Computed values

Na2YBiSe4 (space group P2/m) | SOGGA11 (remark: without LO-TO splitting) | top optical phonon: 207 cm⁻¹